Formula	Symmetry	System	Method	Remark	Result
Be2ZnMgSe4	I-4, #82	-	r2SCAN+rVV10	-	energy of formation -1.01 eV per atom
Ru2CoSi3	P212121, #19	-	r2SCAN meta-GGA	-	density 7.72 g/cm³; energy above competing phases 29 meV/atom; cohesive energy 5.79 eV/atom; states at Fermi level 0.30 per eV per atom
Al3MnTa2	P63/mmc, #194	(10-10) surface	r2SCAN meta-GGA	-	surface energy 2.05 J/m²
Y2Mn3Te3O18	R32	neutral O vacancy	r2SCAN+rVV10	-	change of the net moment by a vacancy 0.00 μB
MnFe4As4	I4/m	-	r2SCAN meta-GGA	the magnetic order is undecided	net moment 0.00 μB per atom
AlNb4	Fmmm, #69	(010) surface	r2SCAN meta-GGA	-	work function 4.42 eV
Y10O21	P-1, #2	-	r2SCAN+rVV10	-	net moment 0.00 μB per atom
Nb2PSe2	P21/m, #11	(100) surface	r2SCAN meta-GGA	-	work function 5.06 eV